At the ωB97X-D3(BJ) level, the gas-phase ligand exchange Hf(N(CH3)2)4 + AlH(CH3)2 → HfH(N(CH3)2)3 + Al(N(CH3)2)(CH3)2 shows a r(Hf–N) of the reacting bond in the first reactant of 2.05 Å, a Mayer bond order in reactant 1 of the Hf–N bond involved in the reaction of 1.04, a Hirshfeld partial charge on the Hf atom of the first reactant of 0.70 e, a bond distance d(Al–H) (reactant 2, reacting bond) of 1.59 Å, a Mayer bond order (MBO) of the reactive Al–H bond in the second reactant of 0.94 and a charge on the aluminum centre in the second reactant by Hirshfeld partitioning of 0.55 e.